DFT-PBEsol gives YAu8Al2 (C2/m) a softest optical mode frequency at q = 0 (negative if unstable) of 37.24 cm^-1.

HISS predicts that a neutral copper antisite on the nickel site in Ni<sub>2</sub>Cu<sub>7</sub> (P-62m) (27-atom cell) has an average DOS within approximately ±0.4 eV of the Fermi level of 0.268 states/eV per atom.

DFT-PBEsol gives a hafnium atom occupying an iron lattice site in L12 Ni<sub>3</sub>Fe (Pm-3m) (1 in 8) an average DOS within approximately ±0.4 eV of the Fermi level of 0.830 states/eV per atom, a spin polarisation of the electronic states near the Fermi level of -49.92 %, a net μ<sub>spin</sub> per cell of 33.38 Bohr magnetons and a maximum local spin moment of 2.927 Bohr magnetons.

rMS-RPBEl gives CaIrAl4Si2 (P4/mmm) an average DOS within approximately ±0.4 eV of the Fermi level of 0.205 states/eV per atom.

PET-OMat-S (machine-learned potential) gives Cu<sub>2</sub>HgSiS<sub>3</sub>Se (Cm) a Voigt–Reuss–Hill shear modulus of 26.16 GPa, a modulus of elasticity (Hill average) of 69.53 GPa, a polycrystalline Poisson's ratio ν (Hill average) of 0.329, a polycrystalline longitudinal elastic wave velocity v<sub>l</sub> of 4.366 km s⁻¹, a S-wave velocity of the polycrystalline material of 2.205 km s⁻¹ and an elastic Debye temperature θ<sub>D</sub> of 269.0 K.

DFT-PBEsol predicts that an indium atom occupying a zinc lattice site in Zn<sub>2</sub>SbNi<sub>3</sub>O<sub>8</sub> (R-3m) (1 in 4) (remark: not the ground state) has an average DOS within approximately ±0.4 eV of the Fermi level of 0.229 states/eV per atom, a spin polarisation of the electronic states near the Fermi level of 54.21 %, a net μ<sub>spin</sub> per cell of 11 Bohr magnetons and a maximum local spin moment of 1.427 Bohr magnetons.

DFT (LDA) predicts that a neutral H interstitial in antifluorite Rb2O (Fm-3m) (24-atom cell) (remark: doubtful) has a net μ<sub>spin</sub> per cell of 0.111 Bohr magnetons and a maximum local spin moment of 0.002 Bohr magnetons.

N12 predicts that the SrPdNiZn(11-20) surface (R3m) (6.4 Å film) (remark: doubtful: it includes the strain energy of another functional's geometry) has a surface energy of 1.0 J/m2.